DFT results

[r2SCAN+rVV10 with HSE06 band edges] strontium indium selenide (SrIn2Se4) [Fddd, No. 70], In self-interstitial (remark: further charges may be stable): E_ZPL (electron capture, initial charge +3) = 2.16 eV, lattice reorganization energy λ (e⁻ capture, initial q = +3) = 1.02 eV, mean phonon energy Eph for capture of an electron by the +3 charge state = 14 meV, Huang–Rhys factor S (lower bound, electron capture, q = +3) = 72.2, classical barrier height Eb for radiationless electron capture at defect charge +3 = 0.32 eV, luminescence peak if a centre of charge +3 captures an electron radiatively = 1.14 eV
[r2SCAN with HSE06 band edges] kyanite-type Al2GeO5, N-for-O substitution, 2i position, fractional coordinates 0.25, 0.51, 0.73 (remark: further charges may be stable): ZPL (h⁺ capture at q = -1) = 3.12 eV, relaxation energy E_rel (hole capture, initial charge -1) = 1.15 eV, average vibrational quantum for hole capture by a center of charge -1 = 74 meV, lower-bound estimate of the Huang–Rhys parameter S for hole trapping in charge state -1 = 15.6, ΔEb (classical, nonradiative hole capture, q = -1) = 0.84 eV, emission peak energy for radiative hole capture in charge state -1 = 1.96 eV
[r2SCAN with HSE06 band edges] BaSi7P10 [P1], Mn on Si's site, site 1a at 0.41 0.3 0.74 (remark: further charges may be stable): E_ZPL (electron capture, initial charge +2) = 0.94 eV, lattice reorganization energy λ (e⁻ capture, initial q = +2) = 0.57 eV, mean phonon energy Eph for capture of an electron by the +2 charge state = 24 meV, Huang–Rhys factor S (lower bound, electron capture, q = +2) = 23.8, classical barrier height Eb for radiationless electron capture at defect charge +2 = 0.06 eV
[r2SCAN+rVV10 with HSE06 band edges] InSbS [C2/m], S vacancy: ZPL (h⁺ capture at q = -1) = 1.13 eV, relaxation energy E_rel (hole capture, initial charge -1) = 0.39 eV, average vibrational quantum for hole capture by a center of charge -1 = 14 meV, lower-bound estimate of the Huang–Rhys parameter S for hole trapping in charge state -1 = 27.5, ΔEb (classical, nonradiative hole capture, q = -1) = 0.35 eV, emission peak energy for radiative hole capture in charge state -1 = 0.74 eV
[r2SCAN+rVV10 with HSE06 band edges] copper aluminum bromide (CuAlBr4) [P-42c, No. 112], Al self-interstitial (remark: further charges may be stable): ZPL (h⁺ capture at q = 0) = 2.49 eV, relaxation energy E_rel (hole capture, initial charge 0) = 0.76 eV, average vibrational quantum for hole capture by a center of charge 0 = 21 meV, ΔEb (classical, nonradiative hole capture, q = 0) = 0.97 eV, emission peak energy for radiative hole capture in charge state 0 = 1.72 eV, emission linewidth at 300 K for hole capture by the 0 charge state = 0.48 eV
[r2SCAN with HSE06 band edges] barium gallium oxide (Ba2Ga6O11) [Pnnm, No. 58], K-for-Ba substitution, on the 4g position, fractional coordinates 0.03, 0.15, 0 (remark: further charges may be stable): E_ZPL (electron capture, initial charge 0) = 3.32 eV, lattice reorganization energy λ (e⁻ capture, initial q = 0) = 1.16 eV, mean phonon energy Eph for capture of an electron by the 0 charge state = 58 meV, Huang–Rhys factor S (lower bound, electron capture, q = 0) = 19.9, classical barrier height Eb for radiationless electron capture at defect charge 0 = 1.00 eV, luminescence peak if a centre of charge 0 captures an electron radiatively = 2.16 eV
[r2SCAN with HSE06 band edges] zirconium fluoride (ZrF4) [P21/c, No. 14], Ta-for-Zr substitution (remark: further charges may be stable): ZPL (h⁺ capture at q = 0) = 6.28 eV, relaxation energy E_rel (hole capture, initial charge 0) = 1.44 eV, average vibrational quantum for hole capture by a center of charge 0 = 72 meV, lower-bound estimate of the Huang–Rhys parameter S for hole trapping in charge state 0 = 20.1, ΔEb (classical, nonradiative hole capture, q = 0) = 4.06 eV, emission peak energy for radiative hole capture in charge state 0 = 4.84 eV
[r2SCAN+rVV10 with HSE06 band edges] Ca2SiSe4 [Pnma], interstitial Se: ZPL (h⁺ capture at q = -2) = 2.12 eV, relaxation energy E_rel (hole capture, initial charge -2) = 0.69 eV, average vibrational quantum for hole capture by a center of charge -2 = 20 meV, ΔEb (classical, nonradiative hole capture, q = -2) = 0.75 eV, emission peak energy for radiative hole capture in charge state -2 = 1.43 eV, emission linewidth at 300 K for hole capture by the -2 charge state = 0.45 eV
[r2SCAN with HSE06 band edges] CaAg2O4 [I41/a], interstitial Ca (remark: further charges may be stable): ZPL (h⁺ capture at q = +1) = 1.27 eV, relaxation energy E_rel (hole capture, initial charge +1) = 0.49 eV, emission peak energy for radiative hole capture in charge state +1 = 0.79 eV, emission linewidth at 300 K for hole capture by the +1 charge state = 0.39 eV
[r2SCAN with HSE06 band edges] delafossite AgInO2 [R-3m, No. 166], In on the Ag site (remark: further charges may be stable): E_ZPL (electron capture, initial charge +2) = 0.97 eV, lattice reorganization energy λ (e⁻ capture, initial q = +2) = 0.24 eV, mean phonon energy Eph for capture of an electron by the +2 charge state = 57 meV, Huang–Rhys factor S (lower bound, electron capture, q = +2) = 4.3, classical barrier height Eb for radiationless electron capture at defect charge +2 = 0.53 eV, luminescence peak if a centre of charge +2 captures an electron radiatively = 0.72 eV
[r2SCAN with HSE06 band edges] arsenopyrite-type FeSbS, As-for-S substitution: E_ZPL (electron capture, initial charge 0) = 0.71 eV, lattice reorganization energy λ (e⁻ capture, initial q = 0) = 0.19 eV, mean phonon energy Eph for capture of an electron by the 0 charge state = 36 meV, Huang–Rhys factor S (lower bound, electron capture, q = 0) = 5.3, classical barrier height Eb for radiationless electron capture at defect charge 0 = 0.36 eV, luminescence peak if a centre of charge 0 captures an electron radiatively = 0.52 eV
[r2SCAN with HSE06 band edges] Y2(CO3)3 [I213, No. 199], interstitial Cu (remark: further charges may be stable): ZPL (h⁺ capture at q = -1) = 4.79 eV, relaxation energy E_rel (hole capture, initial charge -1) = 1.42 eV, average vibrational quantum for hole capture by a center of charge -1 = 81 meV, ΔEb (classical, nonradiative hole capture, q = -1) = 2.00 eV, emission peak energy for radiative hole capture in charge state -1 = 3.37 eV, emission linewidth at 300 K for hole capture by the -1 charge state = 0.83 eV